ordered Hg0.8Zn0.2Te0.2Se0.8 [#119]; r2SCAN+rVV10; crystal elongation from the Wulff construction 1; flatness of the Wulff construction 1.37; area fraction of the dominant facet family in the Wulff shape 44 %; Wulff-averaged surface energy 0.29 J/m2; E_f of a 5 nm nanoparticle -0.243 eV atom⁻¹; sphericity of the equilibrium crystal shape 0.90
312 MAX phase C2GeTi3; r2SCAN meta-GGA; crystal elongation from the Wulff construction 1.34; flatness of the Wulff construction 1; area fraction of the dominant facet family in the Wulff shape 43 %; Wulff-averaged surface energy 2.289 J/m2; E_f of a 5 nm nanoparticle -0.725 eV atom⁻¹; sphericity of the equilibrium crystal shape 0.93